First-principles data

Q: What does DFT (PBEsol) give for a two-dimensional structure of BN (under an in-plane biaxial strain of -1%)?
A: The electron affinity is 1.14 eV.